Calculated properties

At the PBE0-D3(BJ)/SMD//B3LYP-D4 with no outer waters level, the 2H⁺/2e⁻ reduction of [As(C$_2$O$_4$)(OH)$_4$]⁻ to [As(C$_2$O$_4$)(OH)$_2$]⁻ and 2 H$_2$O in water (ligand, in any protonation state: oxalate) (remark: the same calculation in ωB97M-V/SMD missed its lab check; the method's mean absolute error on like measurements is 0.38 V) shows a standard electrode potential vs SHE of 0.53 V.
According to r²SCAN+rVV10, a surface Al atom (bonded to 6 Al, and to Cl of the adsorbate; 0.3 Å above the adsorbate-free surface's top heavy atom; one of 4 alike) beside intact adsorbed MoCl5 on clean Al(111) (surface coverage 0.91 nm⁻²) (remark: may be in another magnetic state) has an Al-Al bond length (min) of 2.83 Å, a max. Al-Al bond distance of 2.91 Å and a substrate–adsorbate bond distance d(Al–Cl) of 2.34 Å.
According to r2SCAN, a boron atom occupying a magnesium lattice site in MgO (magnesium oxide) [Fm$\bar{3}$m, no. 225] (net magnetization 0 μB (q = +1), 1 μB (q = 0)) has a mass-weighted displacement ΔQ between charge states +1 and 0 of 1.48 amu^½ Å and a largest shift in atomic position between the relaxed +1 and 0 charge states of 0.22 Å.
According to r2SCAN, an O atom (bonded to 4 In; 3.85 Å from the defect) at an O vacancy (charge +2; the missing O was bonded to 3 In; nearest metals In at 2.3 Å, In at 2.4 Å, In at 3.3 Å, In at 3.4 Å and In at 4.0 Å) in amorphous In2O3 (remark: not checked against measurements; a learned potential made the glass; includes a lasting rearrangement of the glass; without the cell's charged background, about 0.2 eV higher per unit of positive charge; with the core hole its sign may differ) has an O 1s XPS binding energy shift (initial-state approximation) referenced to the mean of all O sites in the defect-free film of 0.26 eV and an initial-state contribution to the O 1s binding energy shift, referenced to the same atom with no defect present of 0.04 eV.
At the HSE06 on r²SCAN+rVV10 geometries level, a free-standing (010) film of 2 cation layers cut from polar orthorhombic (Pca21) HfO2 (polar axis c, with 2 H2O taken up on each face per 26 Å² cell) (remark: the same calculation in r2SCAN+rVV10 missed its lab check) shows a specific surface energy (mean of both faces, relative to the crystal and free H2O at 0 K) of -0.06 J/m².
According to PBE0-D3(BJ)/SMD//B3LYP-D4, the Si-Si bond scission of the C-doped Si model cluster SiF$_3$-SiH$_2$CH$_3$ by HF$_2$⁻ in water (3 additional explicit water molecules, 1 M etchant, associative mechanism) (remark: this method missed its lab check) has a ΔG$_{TS1}$ relative to the sum of the isolated reactants (Si–F bond making, T = 25 °C) of 24.4 kJ/mol, a relative Gibbs energy of intermediate 1 (adduct, 25 °C, separated reactants = 0) of -8.0 kJ/mol, a Gibbs energy change from the separated reactants to transition state 2 (formation of the Si–F bond accompanied by hydrogen transfer) at 25 °C of 26.4 kJ/mol, a Gibbs free energy change from the separated reactants to the second intermediate, an adduct, at 25 °C of 21.0 kJ/mol, a Gibbs energy of the third transition state relative to the separated reactants (Si-Si breaks and 2 H transfers, 25 °C) of 81.0 kJ/mol and a ΔG of the product complex vs. separated reactants (25 °C) of -121.9 kJ/mol.
According to B3LYP-D4/C-PCM, the transition state in the aqueous oxidation of the Ge-H bond of Ge(GeH3)3-H (a cluster model of germanium) by H2O2 with HF (3 further explicit waters, etchant at 1 mol/L, its parts already together, one-step oxidation; at this point: Ge-O forms, H-O forms, Ge-H breaks, O-O breaks and H transfer) has a Ge(central)–H(leaving) bond length of 1.642 Å, an unsigned wavenumber of the imaginary mode of 934 cm-1, an internuclear distance of the nascent Ge–O bond of 2.992 Å and an angle of the bond being formed to the leaving-group bond of 10 °.
At the ωB97M-V//ωB97X-D3(BJ) level, the reactant complex of the gas-phase protolysis MoH2Cp2 + HBr → MoHCp2Br + H2 (singlet) (remark: not checked against measurements) shows an enthalpy relative to the separated reactants at 298 K of -32.4 kJ/mol.
According to G0W0@ωB97X-D3(BJ)//ωB97X-D3(BJ), gaseous GeCl3(NHtBu) (name: (tert-butylamino)trichlorogermane) has a vertical ionization energy from occupied level 7 (counted from the HOMO, degenerate levels as one) of 13.5 eV, a vertical ionization energy from occupied level 8 (counted from the HOMO, degenerate levels as one) of 13.8 eV, a vertical ionization energy from occupied level 9 (counted from the HOMO, degenerate levels as one) of 14.1 eV, a vertical ionization energy from occupied level 10 (counted from the HOMO, degenerate levels as one) of 14.3 eV, a vertical ionization energy from occupied level 11 (counted from the HOMO, degenerate levels as one) of 14.9 eV and a vertical ionization energy from occupied level 12 (counted from the HOMO, degenerate levels as one) of 15.8 eV.
According to HSE06 on r²SCAN geometries, an O atom (bonded to 3 Ga at 1.86 to 1.91 Å) (the lower in coupling of 2 such) in amorphous Ga-Zn oxide (Ga:Zn = 5:1) (defect-free, quenched sample 3) (remark: such values missed their lab check; a learned potential made the glass) has a ¹⁷O quadrupole coupling constant (C_Q) of 5.96 MHz.
According to r²SCAN+rVV10//rev-vdW-DF2, the reaction Mo((CH3)3CN)2(N(CH3)2)2* → Mo((CH3)3CN)2(CH3NCH2)(N(CH3)2)* + H* on Si-terminated tetragonal MoSi2(112) precovered with 3.6 I per nm² (1.65 nm² cell) (remark: the same calculation in rev-vdW-DF2 missed its lab check on clean surfaces' barriers) has an activation energy from the adsorbed reactant of 1.70 eV.
According to HSE06-D3(BJ)//r²SCAN+rVV10, the etch step (*O)2Si(OH)2 + H2O(g) → (*O)Si(OH)3 + *OH (H2O breaking the Si-O back bond, with a neighbouring group of the surface as the proton's relay; once the site has reacted with 1 H2O) on amorphous Si$_2$N$_2$O with 1.7 × 10¹⁴ NH$_2$/cm², 3.4 × 10¹⁴ OH/cm² and 3.4 × 10¹⁴ NH/cm² (initial d(Si-O) = 1.60, 1.63, 1.63, 1.63 Å at the reacting Si, 1.63 Å bond broken, cell area 1.18 nm²) (remark: not checked against measurements; its edge-sharing tetrahedra may be unusually reactive; one patch of a glass that a learned potential made; one site of one small amorphous model; the surface is metastable, as it has a lower form) has a ΔE$_{rxn}$ from isolated reactants to product of -0.46 eV.
According to DD-PBE0, V_O defect in amorphous Sn-Zn oxide, Sn/Zn = 1/1 (Fermi energy at E$_C$, chemical potential set by ½O$_2$) (remark: a learned potential made the glass; not checked against measurements; some of its traps are shallow in r2SCAN, and may ionise in a larger cell) has a std. dev. of formation energy over sites, q = 0 of 0.51 eV.
At the ωB97M-V//ωB97X-D3(BJ) level, the gas-phase dissociative ionization e⁻ + Co(CO)(NO)(NMe3) → Co(CO)(NO) + NMe3⁺ + 2 e⁻ (remark: not checked against measurements; spin-contaminated) shows a minimum energy thermochemically required for the reaction at 0 K of 8.97 eV.
At the HSE06 level, the B_C–H complex near the interface between SiO$_2$ and the polar faces of 4H-SiC (d = 6.4 Å into 4H-SiC, interface 1: SiO$_2$/Si-face 4H-SiC(0001)) (remark: one site in one model; the passivant doesn't stay bonded at the defect; not checked against measurements) shows a hydrogen binding energy referenced to the isolated atom in the n-type limit (Fermi energy at the CBM of 4H-SiC, positive if favorable) of 0.85 eV.
According to HSE06 ΔSCF on r²SCAN geometries, a gold atom occupying a titanium lattice site in tetragonal strontium titanate [I4/mcm, no. 140] (charge +1, atom: O with 1 Au at 1.98 Å, 1 Ti at 2.01 Å and 4 Sr at 2.58 to 3.00 Å, 2.0 Å from the defect) (remark: such values missed their lab check) has an O 1s XPS chemical shift vs. the equivalent site in the defect-free crystal of 0.59 eV and an O 1s core-level binding energy shift relative to the average over O sites in the perfect crystal of 0.58 eV.
At the RPBE on rescaled r²SCAN geometries level, an excess boron atom in a-W$_2$N (in one cell, at the most stable site, with nearby atoms W 2.14, W 2.19, W 2.20, W 2.29, W 2.29, W 2.37, W 2.49 Å away, without zero-point energy) (remark: not checked against measurements; the glass itself settled at a site, which makes this unsure; a most stable site has a host atom moved to another place, and a lower one may have been missed; a learned potential made the glass) shows a minimum solution energy over sites, per atom, relative to α-rhombohedral B of -1.31 eV.
According to HSE06, argon in an interstitial position in CaF$_2$ (calcium fluoride) [Fm$\bar{3}$m, no. 225] (remark: a lower state may be missing; this method missed its lab check) has a sole stable charge state of 0.00 e.
At the HSE06//r²SCAN+rVV10 level, the reaction HI(g) → I(surface) + 1/2 H2(g) on initially clean Si(111)-(2×2) adatom–rest-atom surface after adsorption of 3.9 I atoms per nm² (1.53 nm² supercell) (remark: r2SCAN+rVV10 missed its lab check on metals; a rebuilt layer, which a real surface needn't reach) shows a mean energy change of the reaction on going from zero to this coverage of -1.82 eV.
According to PBEsol ΔSCF on r²SCAN+rVV10 geometries, a C atom (in C2F3O2; bonded to 2 O and C) of the adsorbed product of the step OH* + CF3COOH → O2CCF3* + H2O on hydroxylated rutile SnO$_2$(110) (OH_t 4.7 nm⁻², OH_br 4.7 nm⁻²) (surface coverage 0.78 nm⁻²) (remark: its lab check passed, but had no case like this; the product may have lower forms; less sure, as electrons probably drifted into a level that the hole pulls down) has a C 1s BE (vs. E$_{vac}$ of the adsorbate-free surface, one-point calibration to experiment) of 293.98 eV.
According to rev-vdW-DF2, the reaction N2* → 2 N* on Si-terminated NbSi2(10-12) precovered with 5.9 N per nm² (supercell area of 1.53 nm²) (remark: this method missed its lab check on clean surfaces' barriers; the surface itself rearranges; counts from the reactant's rearranged layer) has a TS energy vs. gas-phase reactant of 0.57 eV and a transition-state destabilization relative to the clean surface, both energies referenced to the gas (positive = less stable) of 0.42 eV.
At the HSE06 level, a near-interface O vacancy with 2 Y replacing 2 adjacent Hf, for monoclinic HfO$_2$(001) on amorphous SiO$_2$ (0.2 Å from interface 1 in m-HfO$_2$) (remark: one site in one model; this method missed its lab check) shows an isotropic 29Si hyperfine parameter at the most spin-polarized atom in charge state -1 of -730.9 MHz.
At the CCSD(T)//ωB97X-D3(BJ) level, RhH(CO)$_4$ + SiF$_2$ → Rh(SiHF$_2$)(CO)$_4$ (insertion, gas phase) (remark: the same calculation in ωB97M-V missed its lab check on transition metals' reaction enthalpies) shows a reaction enthalpy ΔH$_r$ (298 K) of -187.1 kJ/mol.
According to r²SCAN ΔSCF on r²SCAN+rVV10 geometries, an N atom (in C6H18N3Ti; bonded to 2 C and Ti; accepting an H bond from O; one of 3 alike) of the adsorbed product of the step O-H* + Ti(NMe2)4 → O-Ti(NMe2)3* + HNMe2 on hydroxylated hexagonal La$_2$O$_3$(0001) (10.0 OH/nm²) (surface coverage 0.83 nm⁻²) (remark: not checked against measurements; one of several forms of this termination; the surface is metastable, as it has a lower form; the product may have lower forms) has an initial-state part of the N 1s shift (relative to N bonded to 2 C and Ti in gaseous Ti(NMe2)4) of -0.79 eV.